DFT results

compound & symmetry & case & method & theoretical direct band gap [eV] & experiment \\
\hline
triclinic Ag2GaBSSe3 & No. 1 & - & DD-RSH-CAM & 2.512 & - \\
tetragonal Ga2AlBN4 & No. 111 & - & HSE06 & 4.275 & - \\
tetragonal BeZn4Se5 & No. 119 & - & HSE06 & 2.779 & - \\
cubic Sr2AuAs & No. 225 & at the lattice parameters of Ba2AuAs & PBEsol & 0.569 & - \\
CuIn3P2S2 & P-4m2 & - & HSE12 & 1.419 & - \\
CaZnBr2 & R-3m & - & HISS & 3.361 & - \\
rhombohedral In4GaP3As2 & No. 160 & - & N12 & 0.163 & - \\
33R-SiC & R3m & +1.5% biaxial strain in the (0001) plane & HSE06 & 4.092 & unstrained SiC (3C, F-43m): smallest direct gap 6.0 eV (298 K) \\